Calculated properties

Ti3RuIr2 (P4/mmm) was studied in r2SCAN, where its unscreened free-electron (Drude) plasma energy equals 4.82 eV, its minimum unscreened ħω_p over polarizations equals 4.21 eV, its lowest plasmon energy equals 11.72 eV, its opaque-surface solar absorptance α_sol equals 43 %, its daylight transmission at 10 nm thickness equals 14 % and its width of the energy range where the principal components of Re ε differ in sign equals 0.00 eV. Within r2SCAN, orthorhombic CsPr(SO4)2 (#52) (remark: 4f levels left out) is found to have a ∂E_g/∂p of 57.6 meV/GPa, a calculated derivative of the band gap with respect to ln V of -1.64 eV, a calculated slope of the minimum direct gap vs. ln(V/V_0) of -1.64 eV and a bulk modulus under hydrostatic loading of 28.5 GPa. Within r2SCAN, tetragonal HfCr2Al4 (#139) is found to have a ΔH_f of -0.27 eV atom⁻¹. Within r2SCAN, tetragonal V3WMo4 (#123) is found to have a Drude plasma frequency of 7.27 eV, a v_F,rms of 7.62 ×10⁵ m/s, a λ × ρ_0 of 7.49 ×10⁻¹⁶ Ω m², a smallest intraband plasma frequency of 7.11 eV, a maximum plasma energy ħω_p of 7.56 eV and a ρλ product along the best axis of 6.94 ×10⁻¹⁶ Ω m². triclinic Ba(PF6)2 (#1) was studied in r²SCAN+rVV10, where its elastic constant C11 equals 36.2 GPa, its elastic constant C12 equals 18.1 GPa, its elastic constant C13 equals 10.8 GPa, its elastic constant C22 equals 40.4 GPa, its elastic constant C23 equals 9.3 GPa and its elastic constant C33 equals 32.5 GPa. tetragonal Y2Au4ZnAl3 (#115) was studied in r2SCAN, where its electric field gradient V_zz at Y equals 3.34 ×10²¹ V/m², its yttrium electric field gradient (EFG) asymmetry parameter equals 0.04, its electric field gradient V_zz at Zn equals -0.06 ×10²¹ V/m², its zinc electric field gradient (EFG) asymmetry parameter equals 0.00, its Zn quadrupolar coupling constant C_Q (absolute value) equals 0.178 MHz and its highest nuclear quadrupole resonance frequency of zinc equals 0.053 MHz. Within r2SCAN, tetragonal VPd6Bi (#123) is found to have a V 3d partial density of states at the Fermi level per eV per V atom of 1.73, a Pd 4d partial density of states at the Fermi level per eV per Pd atom of 0.29, a Bi 6s partial density of states at the Fermi level per eV per Bi atom of 0.016 and a Bi 6p partial density of states at the Fermi level per eV per Bi atom of 0.56. HfZrSi2 (P21/m) was studied in r2SCAN, where its Re ε_r at 633 nm wavelength equals 0.75 and its imaginary part of the dielectric function at 633 nm equals 20. tetragonal V5MoAl2 (#139) was studied in r2SCAN, where its L* (CIELAB colour) equals 81, its redness (a*) equals 5, its colour coordinate b* equals 3 and its chroma C* equals 5. Within r2SCAN, C14 ScFe2 (P63/mmc) is found to have a reflectance trough wavelength of 400 nm and a dip reflectance of 48 %. PrPdHg (P-62m) was studied in r2SCAN, where its ⟨q_Bader⟩(Pr) equals 1.54 e, its ⟨q_Bader⟩(Pd) equals -0.93 e and its ⟨q_Bader⟩(Hg) equals -0.61 e. Within r2SCAN, hexagonal Sc2AsSe (#194) is found to have a bulk elastic modulus of 89 GPa. orthorhombic LaYAl2 (#44) was studied in r2SCAN, where its reflectance at a wavelength of 450 nm equals 59 %, its reflectance at a wavelength of 550 nm equals 59 %, its reflectance at a wavelength of 633 nm equals 60 % and its reflectance at a wavelength of 650 nm equals 60 %. tetragonal EuPd2Bi2 (#129) was studied in r²SCAN+rVV10, where its ⟨q_Bader⟩(Eu) equals 1.39 e, its ⟨q_Bader⟩(Pd) equals -0.67 e and its ⟨q_Bader⟩(Bi) equals -0.02 e. tetragonal TiNb14Sn (#123) was studied in r2SCAN, where its absorptive part of the interband relative permittivity at 3 eV equals 19 and its absorptive part of the interband relative permittivity at 5 eV equals 16. Within r²SCAN+U, orthorhombic LiMnAlO4 (#74) is found to have a hole effective mass along the b axis of 1.4 m_e. monoclinic Ta2RhSe6 (#12) was studied in r²SCAN+rVV10, where its elastic shear modulus equals 21.1 GPa, its modulus of elasticity equals 53.6 GPa, its Poisson's ratio equals 0.27, its ρ equals 7.76 g/cm^3, its bulk modulus under hydrostatic loading equals 33.5 GPa and its A^U equals 5.2. Within r2SCAN, hexagonal HoNiSn (#189) is found to have an avg. Bader vol. (Ho) of 16.4 Å³, an avg. Bader vol. (Ni) of 18.2 Å³ and an avg. Bader vol. (Sn) of 23.8 Å³. tetragonal IrAuSn4 (#123) was studied in r2SCAN, where its ΔH_f equals -0.17 eV atom⁻¹. orthorhombic Ca2In2O5 (#62) was studied in r²SCAN with spin–orbit coupling, where its VB spin splitting equals 0.00 meV, its k-linear spin-splitting coefficient of the valence band equals 0.00 eV Å, its conduction-band spin splitting Δ_c equals 0.00 meV and its spin-splitting parameter α of the conduction band equals 0.00 eV Å. Cu2Ge2AsP3 (C2) was studied in r2SCAN, where its bulk elastic modulus equals 88 GPa. orthorhombic MgGaBO4 (#63) was studied in r2SCAN, where its avg. Bader vol. (Mg) equals 4.5 Å³, its avg. Bader vol. (Ga) equals 8.3 Å³, its avg. Bader vol. (B) equals 1.2 Å³ and its avg. Bader vol. (O) equals 12.2 Å³. Within r2SCAN, half-Heusler TiPdSb is found to have a closest Pd–Sb contact distance of 2.70 angstrom and a closest Ti–Pd contact distance of 2.70 angstrom. Within r2SCAN, tetragonal SrLa8 (#139) is found to have a number of 5d electrons per lanthanum atom in filled states of 2.4, a normalized first moment of the occupied La 5d projected density of states about E_F of -0.84 eV, a number of 4f electrons per lanthanum atom in filled states of 0.1 and a normalized first moment of the occupied La 4f projected density of states about E_F of -0.56 eV.